{"compound": "CrMoO₄", "space_group": "P1", "method": "r2SCAN+U", "computed band gap [eV]": 0.00}